Formula	Case	Method	Remark	Quadrupole coupling C_Q of ⁶⁷Zn [MHz]	Field-gradient asymmetry η
low-density amorphous InGaZnO4 (5.53 g/cm³)	Zn atom (bonded to 4 O; 3.62 Å from the defect) at an O vacancy (charge 0; the missing O was bonded to 1 In, 1 Ga and 2 Zn; nearest metals In at 1.9 Å, Zn at 2.0 Å, Zn at 2.2 Å, Ga at 2.3 Å and Zn at 3.6 Å)	r2SCAN meta-GGA	such values missed their lab check; a learned potential made the glass	21.3	0.17
amorphous indium gallium zinc oxide with an atomic ratio of In:Ga:Zn = 2:1:1	Zn atom (bonded to 4 O; to 5 O without the defect; 3.49 Å from the defect) at interstitial H (charge -1; as H on metal; nearest metals Zn at 1.6 Å, In at 2.1 Å, Ga at 2.7 Å, Zn at 2.8 Å and In at 3.2 Å)	r2SCAN meta-GGA	such values missed their lab check; a learned potential made the glass; usually not the lowest form at this charge	-18.9	0.27